| formula | system | method | remark | directional harmonic mean hole mass ⟨1/mh*⟩⁻¹ [m₀] | strain energy per atom [meV atom⁻¹] |
|---|---|---|---|---|---|
| monoclinic hafnium dioxide | -3% [001] uniaxial strain, lateral dimensions fixed | DFT-PBEsol | doubtful | 1.803 | 8.412 |